DFT-PBEsol run on amorphous SiO₂ surface carrying 4.1 × 10¹⁴ OH/cm², band of the Mo-O stretch of O bonded to Mo (one mode per cell) at the reacting site after the step O-H* + O-MoOCl3* → (O)2MoOCl2* + HCl (earlier: MoOCl4 binds at O-H and loses Cl as HCl), 1.5 nm² cell (remark: not checked against measurements; one small patch, and a learned potential made the glass; another conformer than in r2SCAN+rVV10; the product may have lower forms) finished: surface-normal component of the infrared intensity per cell = 0.4 km/mol
r2SCAN+rVV10 run on amorphous InGaZnO₄ surface carrying 6.9 × 10¹⁴ OH/cm², band of the bend of OH bonded to two Zn (the lower in wavenumber of 2 such; one mode per cell) at the reacting site before the step O-AlCl2* + H2O → O-AlCl(OH)* + HCl (earlier: AlCl3 monomer binds at O-H and loses Cl as HCl), 1.2 nm² cell (remark: not checked against measurements; one small patch, and a learned potential made the glass) finished: surface-normal component of the infrared intensity per cell = 0.5 km/mol
DFT-PBEsol run on bare Ru(0001) surface, band of the Ta-N stretch of N bonded to two C and Ta (2 modes per cell) at the reacting site after the step Ta(NMe2)5 → Ta(NMe2)4* + NMe2*, 1.0 nm² cell (remark: not checked against measurements; another conformer than in r2SCAN+rVV10; the product may have lower forms) finished: surface-normal component of the infrared intensity per cell = 2.3 km/mol
DFT-PBEsol run on clean, adatom-reconstructed silicon(111)-2×2 surface, band of the wag of AsH2 bonded to Si (one mode per cell) at the reacting site after the step AsH3(g) → AsH2* + H* (at an adatom and the nearest rest atom (bare Si and bare Si)), 1.5 nm² cell (remark: not checked against measurements; the product may have lower forms) finished: surface-normal component of the infrared intensity per cell = 8.0 km/mol
r2SCAN+rVV10 run on β-Si₃N₄(0001) surface terminated with 6.0 NH₂ and 6.0 NH per nm², band of the N-H stretch of weakly hydrogen-bonded NH bonded to two Si (2 modes per cell) at the reacting site before the step Ru(dmbd)(CO)3 → Ru(dmbd)(CO)2* + CO (dmbd = 2,3-dimethylbutadiene), 1.5 nm² cell (remark: not checked against measurements) finished: surface-normal component of the infrared intensity per cell = 22 km/mol
r2SCAN+rVV10 run on bare Ir(111) surface, band of the bend of CH bonded to two C and Ir (mixed with the C-C stretch of CH bonded to two C and Ir; the 2nd highest in wavenumber of 5 such; 2 modes per cell) at the reacting site before the step C5H5* + H* → CpH (earlier: CpH dissociates at a bond to H), 1.0 nm² cell (remark: not checked against measurements) finished: surface-normal component of the infrared intensity per cell = 0.0 km/mol